Simulation summary

## ZnO [P6$_{3}$mc], wurtzite-type, uniaxial tensile stress ∥ [0001] added to a fixed isotropic tension of 2 GPa, cell otherwise relaxed, stress and strain taken from the prestressed state
r2SCAN meta-GGA results
shortest Zn-O distance (among the unstrained crystal's neighbours, at the highest stress): 2 Å
longest Zn-O distance (among the unstrained crystal's neighbours, at the highest stress): 2.18 Å

## α-TeO$_{2}$ [P4$_{1}$2$_{1}$2], Ag in an interstitial position (Ag$_{\mathrm{i}}$), growth conditions chosen to minimise the dopant's formation energy, Ag chemical potential 0 eV referenced to the element
r2SCAN with HSE06 band edges results
remark: a lower state may be missing; an unsure finite-size correction; not checked against measurements
formation energy with Fermi level at valence band top (charge +3): -1.33 eV

## bare AlN (10-10) substrate, surface Al atom (bonded to 3 N, and to C of the adsorbate; 0.2 Å above the adsorbate-free surface's top heavy atom) beside reacted SiMe3(NHSiMe3) (split into C5H16NSi2 (on Al and N) and CH3 (on Al)), coverage 0.59 × 10¹⁴ cm⁻²
HSE06 ΔSCF on r2SCAN+rVV10 geometries results
remark: its lab check passed, but had no case like this; other products may be lower
core-level Al 2p3/2 binding-energy shift (relative to the substrate's own line): 0.36 eV

## the first transition state in the aqueous cleavage of the Sc-O bond of Sc(OH)F(H2O)-OSc(OH)2(H2O) (a cluster model of Sc2O3) by HF2⁻, 3 further explicit waters, etchant at 1 mol/L, a path on which the metal first binds the new group; at this point: Sc-F forms
ωB97M-V/SMD//B3LYP-D4 results
Sc-O Wiberg bond order (bond to the leaving group): 0.54

## surface reaction SiH$_{3}$CH$_{3}$* → SiH$_{2}$CH$_{3}$* + H* on CsCl-type RuSi (110), Ru/Si-terminated, carrying 14.4 Si per nm² beforehand, slab cell with a surface area of 0.97 nm²
rev-vdW-DF2 results
remark: this method missed its lab check on clean surfaces' barriers
activation barrier from the adsorbed reactant: 0.78 eV
energy of the transition state relative to the gas-phase reactant: 0.48 eV

## Ni-for-Al substitution at the Σ3 (112)[1-10] STGB of L1₂-ordered Al$_{3}$Sc, 0.61 at/nm² of solute
r2SCAN meta-GGA results
shortest Ni-Al distance: 2.51 Å
shortest Ni-Sc distance: 2.74 Å
Bader charge of the Ni solute: -1.62 e
expansion normal to the boundary, relative to the clean one: -0.04 Å

## bromellite (BeO), F substitutional on O (F$_{\mathrm{O}}$), total spin moment of 0 μB in the +1 charge state and 1 μB in the 0 charge state
HISS results
remark: one charge is never the lowest (negative U); the carrier changes its orbital on the way; from an extrapolated curve; such barriers missed their lab check, and real ones can be far lower
classical capture barrier from the configuration-coordinate curves (electron capture at charge +1): 0.06 eV
Marcus capture barrier (electron capture at charge +1): 0.08 eV

## amorphous In-Zn oxide (In:Zn = 1:2), O atom (bonded to 1 In and 3 Zn at 1.97 to 2.10 Å), defect-free, quenched sample 5
HSE06 on r2SCAN geometries results
remark: such values missed their lab check; a learned potential made the glass
quadrupole coupling C_Q of ¹⁷O: -1.81 MHz

## C [Fd-3m], Nb on C's site, charge 0, spin 1/2, about D2d symmetry, nucleus: C with 4 C at 1.49 to 1.56 Å, 2.6 Å from the atom with the most spin, mean of 8 alike
HSE06 hybrid DFT results
isotropic ¹³C hyperfine coupling a: 35.7 MHz
axial ¹³C hyperfine coupling b (A∥ = a + 2b): 1.86 MHz
net spin on the atom (in its Voronoi cell): 0.017 electrons
net s spin on the atom (in its PAW sphere): 0.005 electrons
net p spin on the atom (in its PAW sphere): 0.008 electrons

## missing O atom near the interface of amorphous La$_{2}$O$_{3}$ with amorphous HfO$_{2}$, site with 3 Hf and 1 La neighbors in amorphous HfO$_{2}$, 1.3 Å away from interface 1, electron chemical potential at the a-La$_{2}$O$_{3}$ VBM, with respect to O$_{2}$ molecules
r2SCAN meta-GGA results
remark: one site in one model; the defect moves or rebonds away from this site; a lower structure may be missing; not checked against measurements
formation energy (charge +2): 0.22 eV

## ring opening of adsorbed cyclo[C(CF$_{3}$)CHC(CF$_{3}$)OSiHO] to SiHOC(CF$_{3}$)(CHC(CF$_{3}$)(O))* on Ir(111)
harmonic transition-state theory on rev-vdW-DF2 results
remark: this method missed its lab check on barriers
log10 of the forward rate constant in s⁻¹ (200 °C): 5.2
log10 of the forward rate constant in s⁻¹ (300 °C): 6.6
log10 of the forward rate constant in s⁻¹ (400 °C): 7.5
log10 of the backward rate constant in s⁻¹ (300 °C): 10.5

## α-cristobalite SiO$_{2}$(101) surface with 4.9 single silanol groups per nm², O atom (in C9H22O4V; bonded to C and V; one of 3 alike) of the adsorbed product of the step O-H* + VO(OiPr)3 → O-V(OH)(OiPr)3*, coverage 0.61 × 10¹⁴ cm⁻²
r2SCAN on r2SCAN+rVV10 geometries results
remark: the product may have lower forms
Bader charge of O (ground state): -0.99 e
Bader charge of O (with the core hole, counting its charge): -0.64 e
adsorbate's gain of Bader electrons with the core hole (which overstates the charge transfer): 0.16
range of the initial-state O 1s shifts over the like atoms (highest less lowest): 0.18 eV

## Se_S + V_S pair on opposite faces of a free-standing 2H-WS$_{2}$ monolayer
rev-vdW-DF2 results
remark: a lower bound, as the guest's own compounds aren't counted; not checked against measurements
formation energy when neutral (W-rich, with Se from solid Se): 1.01 eV
formation energy when neutral (S-rich, with Se from solid Se): 3.50 eV

## SiCO glass without hydrogen (carbon content 9 at.%, represented by Si$_{42}$C$_{10}$O$_{64}$), reaction Si-C + HCl → Si-Cl + H-C of one molecule with one Si-C bond, reaction at Si having 2 Si–O and 2 Si–C bonds, cleaving a representative 1.89 Å bond to C that is 4-fold coordinated by Si at 84°, 103° and 112° to the cleaved bond
r2SCAN+rVV10 results
remark: the glass is a bond-switching model; other bonds change too
zero-point correction to the reaction energy (from the free gas and the empty glass): 0.17 eV

## amorphous In-Ga-Zn oxide (In:Ga:Zn = 3:1:1), In atom (bonded to 6 O; 3.91 Å from the defect) at an O vacancy (charge +2; the missing O was bonded to 1 In and 2 Ga; nearest metals Ga at 2.1 Å, Ga at 2.2 Å, In at 2.8 Å, In at 3.4 Å and In at 3.5 Å)
r2SCAN meta-GGA results
remark: such values missed their lab check, which had only other elements; a learned potential made the glass
quadrupole coupling C_Q of ¹¹⁵In: -188 MHz
field-gradient asymmetry η: 0.30

## reaction Al(dmap)I* → Al(dmap)* + I* on Al/Cu-terminated η2-CuAl(001) (axes b < c < a), dmap: 1-dimethylamino-2-propoxide
harmonic transition-state theory on RPBE//rev-vdW-DF2 results
remark: the saddle has no imaginary mode on a rigid slab
log10 of the forward rate constant in s⁻¹ (200 °C): 9.2
log10 of the forward rate constant in s⁻¹ (300 °C): 9.7
log10 of the forward rate constant in s⁻¹ (400 °C): 10.1